Crystal	Space group	Theory	Average volume per atom [Å³ per atom]
TlCdUCl6	P-31c	r2SCAN+U	32.9
tetragonal AuPd2Y2	P4/mbm	r²SCAN	21.1
C16H48Si8	P-1	r2SCAN+rVV10	9.8
Ir2CrGa	P4/mmm	r²SCAN	13.7
monoclinic AgCaO2	C2/m	r²SCAN	13.3
triclinic C15H9BrCl2O	P-1	r2SCAN+rVV10	11.3
cubic AlNiMnTi	F-43m	r²SCAN	12.4
triclinic C24H28N2	P-1	r2SCAN+rVV10	8.3